[r2SCAN+rVV10] triclinic ordered Ta0.5Nb0.5Te2 [P1]: formation energy per atom = -0.48 eV/atom
[r2SCAN+rVV10] LaTe(100)/V(100): work of separation per unit area = 1.77 J/m^2, minimum atom–atom distance between film and substrate = 2.69 Å, Φ(LaTe) − Φ(V) = -1.16 eV
[r2SCAN+rVV10 with HSE06 band edges] P212121 As2O5(110) on P21 Te2O5(10-1), fit 2: valence-band offset (As2O5 minus Te2O5) = 0.216 eV, conduction-band offset (As2O5 minus Te2O5) = 0.670 eV
[r2SCAN+rVV10] I-43m Ca4Al6O13(100) on Fm-3m NaCl(100): work of separation per unit area = 0.689 J/m^2, minimum atom–atom distance between film and substrate = 2.27 Å, interfacial dipole = -0.116 eV
[r2SCAN+rVV10] F-43m CdSe(110) on I-42m Cu2ZnGeS4(110): work of separation per unit area = 0.692 J/m^2, minimum atom–atom distance between film and substrate = 2.31 Å, interfacial dipole = -0.0471 eV
[r2SCAN+rVV10 with HSE06 band edges] P-6m2 InSe(0001) on P2/c ZnWO4(010): valence-band offset (InSe minus ZnWO4) = 2.46 eV, conduction-band offset (InSe minus ZnWO4) = -0.786 eV
[r2SCAN with HSE06 band edges] Sc–AlSb(110) interface (remark: this method failed a lab check: a barrier's change between two contacts on one III–V crystal; this method failed a lab check: a barrier's change between two nitrides or other such compounds on Si or Ge): E_c − E_F at the interface = 0.638 eV, E_F − E_v at the interface = 0.933 eV
[r2SCAN+rVV10] Nb(100)/Fe3Al2Si4(021): work of separation per unit area = 4.60 J/m^2, minimum atom–atom distance between film and substrate = 2.36 Å, Φ(Nb) − Φ(Fe3Al2Si4) = -1.13 eV